BaTi2As2O in P4/mmm, Mn_{Ti} center, 1 in 8 / DFT (PBE) / DOS near EF (about ±0.4 eV) 0.552 states/eV per atom / spin polarization P close to the Fermi level -6.76 % / total spin moment ms of the cell 1.532 μB / max. atomic spin moment ms 3.022 μB
Ga2Al2N3P in P3m1, Si_{P} center, 1 in 4 / DFT-LDA / DOS near EF (about ±0.4 eV) 0.094 states/eV per atom